Calculated properties

We ran DFT (PBEsol) on L10 NiPt (remark: doubtful) and found that its magnetocrystalline anisotropy energy (MAE, easy axis positive) is 0.548 meV atom⁻¹ and its MCA energy density (+ easy axis, − easy plane) is 6.850 MJ/m³.

When LaBiS (#129) (biaxial ε<sub>∥</sub> = -0.8%, (001) plane) is calculated with vdW-DF-cx (remark: doubtful: the k-mesh, or the interpolation on it, may be too coarse), the density of states within about 0.2 eV of the Fermi energy is 0.100 states/eV per atom.